Simulation summary

formula  space group  case  theory  remark  result
Y3BiO6  R-3  -  r2SCAN+rVV10  -  ρ_calc 6.16 g/cm^3; formation energy with respect to competing phases 90 meV atom⁻¹; cohesive energy (E_coh) 6.46 eV per atom
Hf3Be5Tl  R-3m, #166  -  r2SCAN+rVV10  -  elastic shear modulus 72 GPa; tensile modulus 175 GPa
ThOs4Sb12  Im-3, #204  -  DFT-HSE06  -  theoretical direct band gap 1.13 eV; theoretical electronic band gap Eg with SOC included 0.67 eV
TiSi15C16  I-43m, #217  -  DFT-r2SCAN  -  elastic shear modulus 178 GPa; tensile modulus 422 GPa
GdHf6NbO16  P1, #1  -  DFT-r2SCAN  -  E_form -3.67 eV per atom
HoAsO4  I41/amd  -  DFT-HSE06  4f levels left out  theoretical direct band gap 6.13 eV
CaAg5Al7  Imm2, #44  -  DFT-r2SCAN  -  vF (rms) 8.26 10⁵ m/s; unscreened plasma frequency along a 5.16 eV; Drude plasma frequency for E ∥ b 4.69 eV; intraband plasma frequency for c-axis polarisation 4.49 eV
Ac3TaO7  Cmcm  -  r2SCAN+rVV10  -  E_form -3.63 eV per atom
TaZn2Ga  I4/mmm, #139  -  DFT-r2SCAN  -  average volume per atom 15.5 Å^3/atom
Pr2Ti2O7 (praseodymium dititanate)  Fd-3m, #227  -  DFT-HSE06  -  average volume per atom 12.6 Å^3/atom
KYTiSnO6  P2_1/c, #14  -  r2SCAN+rVV10  -  magnetic moment per atom 0.00 Bohr magnetons per atom
Sr6Ru5O18  R-3, #148  -  DFT-r2SCAN  -  E_form -2.08 eV per atom
Cu3Nb4O11  R-3c  -  DFT-r2SCAN  -  average volume per atom 11.8 Å^3/atom
Zn19S18  P-4m2  -  DFT-HSE06  -  theoretical band gap 2.61 eV
RhTiVO6  P-42_1m, #113  -  DFT-r2SCAN  -  ρ_calc 5.34 g/cm^3; formation energy with respect to competing phases 40 meV atom⁻¹; cohesive energy (E_coh) 5.84 eV per atom
Cu2TiO3  P4/mmm, #123  (100) surface  DFT-r2SCAN  -  surface energy per unit area 0.56 J m-2
CdBeTe2  P4_12_12, #92  Sb substituting for Te  r2SCAN+rVV10, against HSE06's band edges  -  energy separation between the deepest defect level and the nearest band edge 0.69 eV; acceptor energy level EA measured from the top of the valence band 0.69 eV; classical carrier capture barrier ΔEb 1.70 eV; acceptor PL peak energy 1.45 eV
LiAgMgZn3Al2O8  P2  -  derived from HSE06, and from the study of doping limits (r2SCAN, against HSE06's band edges)  -  width of the Fermi-level window between the doping limits 0.25 eV
ordered Hg0.5Zn0.5GeP2  I-4, #82  -  DFT-HSE06  -  theoretical band gap 1.77 eV
KNa3Sr2Te2I4  C2/m  -  r2SCAN+rVV10  -  average volume per atom 36.1 Å^3/atom
Mg9Mo3O16  P2, #3  -  r2SCAN+U  -  E_form -2.64 eV per atom
Cs16Ag7Bi8RhBr48  I4/m, #87  -  HSEsol  -  E_form -1.23 eV per atom
Cr2SnF7  P2  -  DFT-r2SCAN  the magnetic order is undecided  maximum local moment m_max 2.50 μB; volume magnetization μ0M 0.54 T; absolute DOS spin polarization at EF 76 %; energy of the lowest non-ferromagnetic order relative to the ferromagnetic state 1 meV per magnetic atom
Mn2In2Ti4N5  P-3m1, #164  -  DFT-r2SCAN  -  average volume per atom 12.1 Å^3/atom
BiZr2O2  I4/mmm  -  DFT-r2SCAN  -  elastic shear modulus 72 GPa; tensile modulus 185 GPa
CsAc2CuTeSe3  Cmcm, #63  -  r2SCAN+rVV10  -  magnetic moment per atom 0.00 Bohr magnetons per atom
Mn2Co3Ga  P-3m1, #164  (11-20) surface  DFT-r2SCAN  -  surface energy per unit area 2.18 J m-2
Ni3Mn3V4O16  C2  -  r2SCAN+U (on a learned potential's structures, which DFT didn't relax again where its forces were small, with any size correction from that potential's own relaxations)  -  migration energy Em of Cu_i along the easiest route 0.83 eV
Ba24Zr3TcO31F  P4mm, #99  -  DFT-r2SCAN  -  E_form -2.90 eV per atom
BiCoS  P2_13, #198  (110) surface, no spin  r2SCAN+rVV10  may be polar  surface energy per unit area 1.11 J m-2
Ti2RuIr  P4/mmm, #123  -  DFT-r2SCAN  -  elastic shear modulus 96 GPa; tensile modulus 254 GPa
CaPdO2  P4/mmm, #123  -  DFT-r2SCAN  -  ρ_calc 5.85 g/cm^3; formation energy with respect to competing phases 165 meV atom⁻¹; cohesive energy (E_coh) 4.77 eV per atom